bare Si(100), with buckled dimers (p(2×2)), C atom (in C4F6, which has no bond to the surface; bonded to 2 F and 2 C; one of 2 alike) of reacted octafluorocyclobutane (split into C4F6 (with no bond to the surface) and 2 × F (on Si)), coverage 0.85 per nm² / r2SCAN+rVV10 (remark: other products may be lower) / bond length C-F: 1.35 Å / shortest bond length C-C: 1.50 Å / longest bond length C-C: 1.57 Å / height above the adsorbate-free surface's top heavy atom: 3.7 Å
a-InGaZnO4 cooled at a rate of 270 × 10¹² K/s, O atom (neighbours Ga at 1.87 Å (which has 3 O), In at 2.09 Å (5 O), In at 2.13 Å (6 O); 2.33 Å from the defect) at an O vacancy (charge +1; the missing O was bonded to 2 In and 1 Ga; nearest metals Ga at 1.3 Å, In at 2.3 Å, In at 3.0 Å, Zn at 3.1 Å and Zn at 3.6 Å) / r2SCAN (remark: a learned potential made the glass; it may ionize in a larger cell; this form is never the stable one in HSE06) / net s spin on the atom (in its PAW sphere): 0.007 electrons / net p spin on the atom (in its PAW sphere): 0.034 electrons
AlClI_ad → AlI_ad + Cl_ad on Al-terminated γ-TiAl (110) / rev-vdW-DF2 (remark: this method missed its lab check) / activation barrier from the adsorbed reactant: 0.34 eV
single gas-phase pair of neutral S and La atoms, lowest electronic state found / scalar-relativistic r2SCAN / energy of the next electron configuration found above the lowest (2.2 Å apart): 0.58 eV